orthorhombic InAl2PSb2 (Imm2) by r2SCAN meta-GGA -> Γ-point frequency of the computational cell's topmost phonon branch 421.4 1/cm
Pb2OFBr (Cmme) by SevenNet-0+D3(BJ) (machine-learned potential) -> Γ-point frequency of the computational cell's topmost phonon branch 420.4 1/cm
monoclinic zinc thiogallate (C2/m) by r2SCAN+rVV10 -> Γ-point frequency of the computational cell's topmost phonon branch 469.6 1/cm
monoclinic Na3AlAsP (C2/m) by r2SCAN meta-GGA -> Γ-point frequency of the computational cell's topmost phonon branch 389.4 1/cm, mixing energy relative to Na3AlAs2 and Na3AlP2 in the Ibam structure 1.262 meV atom⁻¹
orthorhombic SnGe3 (Imm2) by r2SCAN meta-GGA -> Γ-point frequency of the computational cell's topmost phonon branch 266.1 1/cm
cubic BeCd3Se4 (P-43m) by r2SCAN+D4 -> Γ-point frequency of the computational cell's topmost phonon branch 423.1 1/cm
trigonal ZnCdSe2 (P3m1), superlattice period 1 + 1 by r2SCAN meta-GGA -> Γ-point frequency of the computational cell's topmost phonon branch 208.2 1/cm
triclinic Sr2Al2Si2PN5 (P1) by PET-OMAD-S (machine-learned potential) -> Γ-point frequency of the computational cell's topmost phonon branch 948.8 1/cm, mixing energy relative to SrAlSiN3 and SrAlSiP3 in the P21 structure 96.79 meV atom⁻¹